Crystal & Symmetry & System & Theory & Remark & Result \\
\hline
zinc-blende SiC & - & N at an interstitial site, neutral, 1 unpaired electron, 1e20 defects/cm³ & PBEsol (partly with r2SCAN force constants) + T-matrix and Boltzmann transport & the same calculation in r2SCAN missed its lab check; leaves out scattering by the defect's spin or reorientation; from a small supercell, whose images affect the defect strongly; rough, as its distortion may be an artifact of one k-point & mean phonon-defect scattering rate τ⁻¹ at a frequency of 2 THz 0.99 ns⁻¹; mean phonon-defect scattering rate τ⁻¹ at a frequency of 3 THz 9.0 ns⁻¹; mean phonon-defect scattering rate τ⁻¹ at a frequency of 4 THz 130 ns⁻¹; mean phonon-defect scattering rate τ⁻¹ at a frequency of 6 THz 110 ns⁻¹; mean phonon-defect scattering rate τ⁻¹ at a frequency of 8 THz 120 ns⁻¹; mean phonon-defect scattering rate τ⁻¹ at a frequency of 12 THz 65 ns⁻¹ \\
clean Mo(110) single-crystal surface & - & ordered monolayer of the thiol C11H24S (R-SH → RS* + ½ H2, R = undecyl) & r2SCAN+rVV10 on rev-vdW-DF2 geometries & this kind of calculation missed its lab check & most favourable monolayer density in terms of energy per molecule (of 3.58, 4.09 and 4.77) 3.58 molecules/nm² \\
a-HfO2 with an OH site density of 6.7 sites/nm² & - & reaction O-H* + APTES → O-Si(OEt)2(C3H8N)* + EtOH (APTES = (3-aminopropyl)triethoxysilane), 1.19 nm² cell, gas at 10 Pa & transition-state theory on HSE06-D3(BJ)//r2SCAN+rVV10 & not checked against measurements; one patch of a glass that a learned potential made; with estimated vibrations & Arrhenius activation energy of the gaseous product's desorption step, 250 °C 0.62 eV; log10 of the first-order rate constant for desorption of the gaseous product in s⁻¹ at 250 °C 10.3 \\
amorphous Si3N4 with surface densities of 4.3 NH2 and 4.3 NH per nm² & - & Mo(CO)6 adsorbed on a full inhibitor layer of acetic acid (bound by AcOH + NH2* → C2H3O2* + NH3; 4.3 per nm²), less one molecule per cell,, 1.16 nm² cell, gas at 10 Pa & transition-state theory on HSE06-D3(BJ)//r2SCAN+rVV10 & not checked against measurements; one patch of a glass that a learned potential made; the slab has a lower form; with estimated vibrations & log10 of the fractional coverage of physisorbed or chemisorbed intact molecules in equilibrium with the gas at 250 °C, not counting reactions -7.1 \\
(100) 180° domain wall in tetragonal PbTiO3 & - & at -2% biaxial strain across the polar axis & r2SCAN+rVV10 & this method missed its lab check & DW width 2ξ from tanh fit 2.3 Å \\
TiAlN2 & I41/amd & F trapped at a vacancy of Al, F next to 1 Al and 2 Ti and 4 N, one Ti atom moved from its own site to a site of Al & PBEsol on rescaled r2SCAN geometries & not checked against measurements; the lone vacancy reconstructs, with one Ti atom moved from its own site to a site of Al & binding energy of interstitial fluorine to the vacancy excluding ZPE (positive for attraction) 1.15 eV; energy released when the vacancy captures an interstitial F atom (positive if exothermic, with r²SCAN zero-point correction) 1.13 eV \\
near-interface trivalent carbon defect (C in place of a top-layer Si, bound to three C) in model 4 of the polar-face SiO2/4H-SiC stack & - & 0.9 Å into the 4H-SiC from interface 1, the Si face, (0001), of 4H-SiC against SiO2, total charge +1, reaction: C-H + H in a bond of the channel → bare C + H2 & r2SCAN & one path at one site in one model; the bonds that change differ from those named; the reactants have a lower arrangement; the same calculation in HSE06 missed its lab check & energy of the initial state relative to the neutral dangling bond alone, H2 in the gas and a hole at the valence edge of 4H-SiC -1.84 eV \\
gaseous In(CH2tBu)Cl2 & - & name: dichloro(neopentyl)indium & ωB97X-D3(BJ) & - & In–C distance (center to ligand) 2.123 Å; In–Cl distance (center to ligand) 2.318 Å; smallest angle subtended at indium by its carbon and chlorine neighbours 122 deg; ∠(C–In–Cl)_max 129 deg; angle between two In–Cl bonds 109 deg \\
Cu3Au-type TaIr3 & - & averaged over orientations, single crystal with fully diffuse surfaces & PBEsol + a Boltzmann size-effect model & not checked against measurements; its bulk resistivity comes from a calculation that missed its lab check & resistivity at 295 K for a film thickness of 5 nm 19.9 μΩ-cm; resistivity at 295 K for a film thickness of 10 nm 14.3 μΩ-cm; resistivity at 295 K for a film thickness of 20 nm 11.2 μΩ-cm; resistivity at 295 K for a film thickness of 50 nm 9.15 μΩ-cm \\
gaseous Hf(cyclo[NSiH2NHSiH2])(CH3O)3 & - & - & ωB97X-D3(BJ) & - & dipole moment μ 1.02 D \\
Si impurity at the Sigma 11 (113) symmetric tilt boundary about [1-10] in fcc Rh & - & one solute atom per 0.84 nm² & PBEsol & only its sign in r2SCAN was checked against measurements & Rice-Wang ΔW_sep per solute, most favorable free-surface site on either side of the fracture (< 0 embrittling) -0.54 eV \\
InGaZnO4 & P2/m, monoclinic & substitutional Pt on the Ga site, with its cations ordered, net spin 0 μB at charge +1 and 1 μB at charge 0 & HSE06 + one-dimensional multiphonon theory & such values missed their lab check badly, and real capture can be far faster & hole capture cross-section σp at room temperature via direct multiphonon emission, defect charge q = 0 before capture 4.4e-16 cm²; hole capture cross-section σp at 150 K via direct multiphonon emission, defect charge q = 0 before capture 5.9e-16 cm²; hole capture cross-section σp at 450 K via direct multiphonon emission, defect charge q = 0 before capture 3.7e-16 cm²; direct multiphonon rate coefficient for hole capture at room temperature into the defect with initial charge q = 0 3.6e-09 cm³/s; Ea of the hole-capture cross-section σp(T) around 300 K (initial charge state q = 0) -0.01 eV \\
gaseous GeMe2(OH)2 & - & name: dihydroxydimethylgermane & binary-encounter-Bethe (BEB) theory on Hartree-Fock orbitals with an ωB97M-V threshold & not checked against measurements & peak electron-impact total ionization cross section (TICS) 12.0 Å²; electron impact energy at maximum σ_ion 81 eV \\
SiO2(101) (α-cristobalite, 4.9 Si–CH3 nm⁻²) & - & F atom (in F2N; bonded to N; one of 2 alike) of reacted NF3 (split into CH3F2N (with CH3 from the slab, with no bond to the surface) and F (on Si)), coverage 0.61 per nm² & HSE06 ΔSCF on r2SCAN+rVV10 geometries & not checked against measurements; other products may be lower & F 1s binding energy minus that of F bonded to N in gaseous NF3 -2.88 eV \\
coherent epitaxial Ru film on Rh(110) & - & - & r2SCAN+rVV10 & this method missed its lab check on wetting; the slab's magnetism may be an artefact & energy change per atom on transferring metal from its unstrained bulk to monolayer 1 (negative when it wets) 0.43 eV; film growth energy per atom for monolayer 2, referenced to the relaxed bulk metal 0.06 eV; film growth energy per atom for monolayer 3, referenced to the relaxed bulk metal 0.10 eV; change in surface free energy from the first ML at 0 K, with the metal chemical potential set to the bulk metal 0.67 J m-2; binding energy per atom of the first monolayer relative to free atoms (positive = bound) 6.24 eV; energy cost per atom of placing the first monolayer in the second layer, with the substrate's top layer above it -0.32 eV \\
Ge & Fd-3m & in shear on (111) along [1-10], other stresses relaxed & r2SCAN & - & elastic strain energy per atom at a shear strain of 1.4% 0.6 meV per atom; elastic strain energy per atom at a shear strain of 3.5% 4.0 meV per atom; elastic strain energy per atom at a shear strain of 7% 16.2 meV per atom; elastic strain energy per atom at a shear strain of 10.5% 35.7 meV per atom; elastic strain energy per atom at a shear strain of 14% 61.8 meV per atom; elastic strain energy per atom at a shear strain of 17.5% 92.8 meV per atom \\